rMS-RPBEl run on BaGeAs₂O₈ in No. 12 finished: cell volume per atom = 14.9 A^3/atom
SCAN+rVV10 run on Zn₂LaSi₂ in No. 123 finished: cell volume per atom = 18.3 A^3/atom